DFT results

With HSE03, we obtain for CoF2 (P42/mnm) a magnetic moment of 0.0 Bohr magnetons per atom.

With LDA, we obtain for cubic Fe<sub>3</sub>AlH (Pm-3m, No. 221) a magnetic moment of 1.2 Bohr magnetons per atom.

Calculations on cubic CrP (F-43m, No. 216) with r2SCAN yield a magnetic moment of 1.5 Bohr magnetons per atom.

With rSCAN, we obtain for monoclinic Ni<sub>2</sub>Cu<sub>3</sub>Al (Pm, No. 6) a magnetic moment of 0.1 Bohr magnetons per atom.

Calculations on orthorhombic Cd<sub>4</sub>MnTe<sub>5</sub> (Imm2, No. 44) with LDA+U yield a magnetic moment of 0.5 Bohr magnetons per atom.

With LDA, we obtain for monoclinic MnCl<sub>2</sub> (C2/m, No. 12) ((001) plane strained biaxially by -2%) a magnetic moment of 0.0 Bohr magnetons per atom.

With PBEsol, we obtain for FeCo2Pd4 (R-3m) a magnetic moment of 1.1 Bohr magnetons per atom.

Calculations on tetragonal TiVO<sub>4</sub> (I-4m2, No. 119) (+0.5% strain applied along the [001] axis) with PBE yield a magnetic moment of 0.2 Bohr magnetons per atom.

With PBEsol, we obtain for a sheet of VSn2S6 a magnetic moment of 0.1 Bohr magnetons per atom.

Calculations on orthorhombic Ta<sub>3</sub>Mn<sub>3</sub>Sb<sub>2</sub> (Pmm2, No. 25) ((010) plane strained biaxially by +2.4%) with vdW-DF-cx yield a magnetic moment of 0.7 Bohr magnetons per atom.

With PBE+U, we obtain for tetragonal Cs<sub>4</sub>CuMnF<sub>8</sub> (I4/mcm, No. 140) a magnetic moment of 0.4 Bohr magnetons per atom.

Calculations on monoclinic FeGa<sub>2</sub>P<sub>3</sub>O<sub>12</sub> (C2, No. 5) with PBE+U yield a magnetic moment of 0.3 Bohr magnetons per atom.

With PBEsol, we obtain for trigonal Cu<sub>5</sub>FeSe<sub>6</sub> (P3m1, No. 156) ((0001) plane strained biaxially by +1.5%) a magnetic moment of 0.2 Bohr magnetons per atom.

With PBEsol, we obtain for trigonal MnVAsP (P3m1, No. 156) (at a pressure of 3 GPa) a magnetic moment of 0.4 Bohr magnetons per atom.

Calculations on orthorhombic Fe<sub>3</sub>Co<sub>2</sub> (Fmmm, No. 69) (under biaxial strain of +2% in the (100) plane, other dimensions fixed) with PBEsol yield a magnetic moment of 2.2 Bohr magnetons per atom.

Calculations on VTa2NbO8 (Cmmm) with rSCAN yield a magnetic moment of 0.3 Bohr magnetons per atom.

With PBE, we obtain for orthorhombic LuFe<sub>2</sub>GeC (Cmcm, No. 63) a magnetic moment of 0.0 Bohr magnetons per atom.

Calculations on tetragonal PtFeCo<sub>3</sub>Ni<sub>3</sub> (P4mm, No. 99) with PBE yield a magnetic moment of 1.3 Bohr magnetons per atom.

Calculations on WVS2Se2 (P3m1) with vdW-DF2 yield a magnetic moment of 0.1 Bohr magnetons per atom.

Calculations on monoclinic Nb<sub>2</sub>TiVO<sub>8</sub> (Cm, No. 8) (-0.75% strain applied along the [010] axis) with PBEsol yield a magnetic moment of 0.2 Bohr magnetons per atom.

With PBE, we obtain for SrNi3In3 (Pmmn) a magnetic moment of 0.0 Bohr magnetons per atom.

Calculations on hexagonal MoFeSn (P6<sub>3</sub>/mmc, No. 194) (under biaxial strain of -3% in the (0001) plane, other dimensions fixed) with SCAN yield a magnetic moment of 0.0 Bohr magnetons per atom.

Calculations on Ni with LDA (VWN) yield a magnetic moment of 0.6 Bohr magnetons per atom. In experiments on it, the saturation moment per atom is 0.606 μB (extrapolated to 0 K).

Calculations on tetragonal RuPdGe (P4/nmm, No. 129) ((001) plane strained biaxially by -1.5%) with AM05 yield a magnetic moment of 0.0 Bohr magnetons per atom.